Computed values

| Formula | Space group | Case | Theory | Remark | Common logarithm of the equilibrium F-to-host atom ratio in solid solution at 100 °C | Common logarithm of the equilibrium F-to-host atom ratio in solid solution at 400 °C | Common logarithm of the equilibrium F-to-host atom ratio in solid solution at 800 °C |
|---|---|---|---|---|---|---|---|
| Ru | P6_3/mmc | one fluorine atom captured by a single vacancy, equilibrium vacancies, 1 bar HF + 1 bar H2, compound formation excluded | r2SCAN | not checked against measurements | -64.0 | -37.3 | -24.8 |